Calculated properties

Y2NiGe3 [P6/mmm], Fe substituting for Ni, 1 in 4; MACE-MPA-0 (machine-learned potential); substitution energy: 1.0 eV
PdAu12In6 [R-3], (0001) face, 8.0 Å thick layer; r2SCAN+SOC; surface energy: 0.5 J/m²